crystal	case	functional	remark	transition level above valence band of ZnO (+1/0) [eV]	transition level below conduction band of ZnO (+1/0) [eV]	transition level above valence band of amorphous Al2O3 (+1/0) [eV]	transition level below conduction band of amorphous Al2O3 (+1/0) [eV]	transition level above valence band of ZnO (+1/-1) [eV]	transition level below conduction band of ZnO (+1/-1) [eV]
interstitial H near the interface of amorphous Al2O3 on ZnO(11-20)	1.8 Å into the amorphous Al2O3 from interface 1, bonded to 1 O at charge +1, bonded to 1 Al at charge -1	DFT-HSE06	one site in one model; one charge is only metastable; not converged with the cell's size; this method missed its lab check	5.57	-3.04	5.41	0.03	3.64	-1.11